Computed values

B1 Br4 Na1 (#63)
functional: PET-MAD-S 1.6 (machine-learned potential)
V/N: 30.9 Å^3/atom

RbGaF4 (rubidium gallium fluoride) (#119)
functional: revPBE
V/N: 20.8 Å^3/atom